Calculations on C13H16Ru in P-1 with r2SCAN+rVV10 shifted to the HSE06 gap yield a refractive index (589 nm, 43° from c) of 1.83, a 589 nm refractive index along an indicatrix axis inclined at 29° to b of 1.87 and a real part of the refractive index at 589 nm with the electric field 39° off the a axis of 2.13.
Calculations on perovskite GdTiO<sub>3</sub> with r2SCAN+U shifted to the HSE06 gap yield a refractive index n<sub>a</sub> at 589 nm of 2.68, an index of refraction along b at a wavelength of 589 nm of 2.41 and a n<sub>c</sub>(589 nm) of 2.65.
With r2SCAN shifted to the HSE06 gap, we obtain for GaAmTeO<sub>6</sub> in P-31c a refractive index for 589 nm light polarised normal to the c axis of 1.91 and a n<sub>c</sub>(589 nm) of 1.93.
With r2SCAN shifted to the HSE06 gap, we obtain for SrHfSiO<sub>5</sub> in C2/c a refractive index n for 589 nm light polarised nearly normal to the b–c plane of 1.77, an index of refraction along b at a wavelength of 589 nm of 1.81 and a refractive index (589 nm, 7° from c) of 1.83.